Simulation summary

When CdZnO2 (R-3m) is calculated with DFT (r2SCAN), the volume is 11.3 Å³/atom. When Al2Fe (Cm) (without spin polarization) is calculated with DFT (r2SCAN), the formation energy is -0.20 eV/atom. Measurements on Al2Fe (P-1) find a formation enthalpy of -81.59 kJ/mol (298 K). When the (110) facet of Ni3RuSc4 (P4/mmm) (without spin polarization) is calculated with DFT (r2SCAN), the surface energy is 1.69 J/m2. When the (0001) facet of GeOsSc (P-62m) is calculated with DFT (r2SCAN), the surface energy is 2.17 J/m2. We ran hybrid DFT (HSE06) on kesterite BeCu2S4Sn and found that its calculated least direct gap is 1.77 eV. We ran r²SCAN+rVV10 on Ag2SnSe3 (Cc) and found that its formation energy is -0.26 eV/atom. When the (11-21) facet of BaLi2Pt3 (P6/mmm) is calculated with DFT (r2SCAN), the surface energy is 1.06 J/m2. When Al4AsFe9La6 (I4/mcm) is calculated with DFT (r2SCAN) (remark: the magnetic order is undecided), the largest atomic moment is 2.75 μB, the magnetisation is 0.00 T, the size of the spin polarisation at Fermi level is 0.00 % and the lead of parallel spins over the best other order is -2 meV per magnetic atom. When Ba2Zr2O5 (P4/mmm) is calculated with DFT (r2SCAN) (remark: with most of the surface rearranged), the elongation of the equilibrium shape is 1, the flatness of the equilibrium shape is 1.27, the share of the equilibrium shape on its main form of face is 33 %, the mean surface energy of the equilibrium shape is 1.079 J/m², the formation energy of a 5 nm particle is -3.094 eV per atom and the sphericity of the equilibrium shape is 0.93. When Al2C2Hf3Ta (P3m1) is calculated with DFT (r2SCAN), the bulk modulus is 159 GPa. We ran DFT (r2SCAN) on the (0001) facet of Ir3Pt3Zr10 (P-62m) and found that its adsorption energy of whole H2S in r2SCAN is -0.86 eV. When Ge2Ru3V2 (R3m) is calculated with DFT (r2SCAN), the volume is 14.5 Å³/atom. We ran r²SCAN+rVV10 on BeCu2GeTe4 (I-42m) and found that its formation energy is -0.17 eV/atom. We ran G0W0 with spin-orbit coupling on BeO4Zn3 (I-42m) and found that its calculated band gap is 3.99 eV. We ran DFT (r2SCAN) on AuCd2Mg3 (Cmmm) and found that its volume is 19.5 Å³/atom. We ran r²SCAN+rVV10 on NaTe10Ti5 (P-1) and found that its density is 5.49 g/cm³, its energy above competing phases is 15 meV/atom, its cohesive energy is 4.03 eV/atom and its states at Fermi level is 0.53 per eV per atom.